According to PBEsol, rhombohedral Sc2InSbO6 (R3) has a total (electronic + ionic) dielectric constant of 36.